Calculated properties

Q: What does PBE give for Ta3CoAl2C [Fd-3m]?
A: The magnetic moment is 0.00 Bohr magnetons per atom.

Q: What does SevenNet-l3i5 (machine-learned potential) give for SrCdZnAs2 [P3m1] (+2% biaxial strain in the (0001) plane)?
A: The volume is 25.6 Å³/atom.